Calculated properties

[HSE06 + transition-state theory with a kT/h prefactor] normal O site near the interface of an amorphous Al2O3 film on amorphous InGaZnO4, 6.6 Å into the amorphous InGaZnO4 from interface 2, total charge +1, reaction: O-H → H on another O, sought towards the channel's middle (remark: one path at one site in one model; may include a change elsewhere in the stack; not checked against measurements): order of magnitude, log10(k/s⁻¹), of the forward rate with zero-point vibrational energy correction at 125 °C = -2.7, order of magnitude, log10(k/s⁻¹), of the forward rate with zero-point vibrational energy correction at 400 °C = 3.9
[r2SCAN+rVV10] amorphous Al2O3 with 7.2 OH per nm², reaction O-H* + AlMe2(OiPr) → O-AlMe2* + iPrOH (AlMe2(OiPr) = isopropoxodimethylaluminium) at a full inhibitor layer of aniline (bound by aniline + OH* → C6H6N* + H2O; 4.5 per nm²), 1.11 nm² cell (remark: not checked against measurements; one patch of a glass that a learned potential made; the slab has a lower form): E(adsorbed products) − E(separated reactants) = -0.65 eV, reaction energy from the separated reactants to the separated products = -0.61 eV